r2SCAN meta-GGA predicts that the trigonal Hf2GdN3 (10-13) surface (P-3m1) has an E_surf of 1.69 J m⁻².

r2SCANh predicts that monoclinic Zn7Cu16GeSi8S32 (Cm) has a calculated band gap in the presence of spin-orbit coupling of 2.48 eV, a crystal density of 4.00 g/cm^3 and a formation energy with respect to competing phases of 18 meV atom⁻¹.

r2SCAN meta-GGA gives trigonal In2Zr2N (P-3m1) a mean atomic volume of 18.6 Å³ per atom.

HSE06 hybrid DFT gives monoclinic SnAl4O7 (C2/c) a calculated band gap of 4.03 eV.

r2SCAN meta-GGA predicts that Na2Mg5InSn2 (P63/mmc) has a formation energy of -0.13 eV per atom.

HSE06, as a correction to r2SCAN+rVV10 predicts that the orthorhombic zinc tin nitride (010) surface (Pna21) has a HSE06-calculated ionization energy (IE) of 6.10 eV and an electron affinity (EA) from the HSE06 hybrid functional of 4.74 eV.

r2SCAN meta-GGA gives MnPd4Al3 (R-3m) a magnetic moment per atom of 0.56 μ_B/atom.

r2SCAN meta-GGA predicts that orthorhombic Al48Co4Y16C (Imm2) (spin-paired calculation) has a crystal density of 3.90 g/cm^3, a cohesion energy of 4.30 eV per atom and a N(E_F) of 0.253 per eV per atom.

r2SCAN meta-GGA gives the V2CAs MAX phase (10-12) surface an E_vac − E_F of 3.74 eV.

r2SCAN+rVV10 predicts that a neutral Bi vacancy (VBi) in monoclinic BiAg3Te4 (C2/m) (Bi-rich conditions) has an E_f of 1.55 eV.

DFT (PBEsol) gives the D0a Pt3Nb (021) surface an E_surf of 2.31 J m⁻².

r2SCAN meta-GGA gives the orthorhombic Nb3Ti5 (001) surface (Pmm2) a r2SCAN-calculated chlorine adsorption energy ΔE_Cl of -2.967 eV.